Simulation summary

With r2SCAN+rVV10 with HSE06 band edges, we obtain for Cr_Pd in PdGeO4 [C2/m] (in equilibrium with the competing phases the host would decompose into) a formation energy with Fermi level in mid gap of 1.00 eV.
Calculations on Va_Se in SrTeSe3 [Pnma] (4c position, (x, y, z) = (0.47, 0.25, 0.12), growth chemical potentials minimizing the defect's E_form) with r2SCAN+rVV10 with HSE06 band edges (remark: further charges may be stable) yield a formation energy with Fermi level in mid gap of 0.69 eV.
With r2SCAN+rVV10 with HSE06 band edges, we obtain for Ni_i in molybdenite (MoS2) [P6_3/mmc] (growth conditions giving the lowest defect formation energy) (remark: further charges may be stable) a formation energy with Fermi level in mid gap of 0.34 eV.
With r2SCAN+rVV10 with HSE06 band edges, we obtain for Va_H in C17H15N3O4S [P-1] (chemical potentials from equilibrium with the compound's decomposition products, position 2i, (x, y, z) = (0.18, 0.68, 0.92)) a formation energy with Fermi level in mid gap of 1.22 eV.